Zr4Mo (space group I4/m), on the lattice of Ti4Mo by r2SCAN => nearest-neighbor distance averaged over all atoms 2.695 angstrom, ⟨dNN⟩ (Zr site, 14-fold coordination) 2.991 angstrom
L12 Fe3Pt (space group Pm-3m), -1.5% biaxial strain in the (111) plane by PBEsol+DMFT => largest local d moment surviving at long times in the paramagnet 2.268 Bohr magnetons, largest instantaneous d-electron local moment 2.637 Bohr magnetons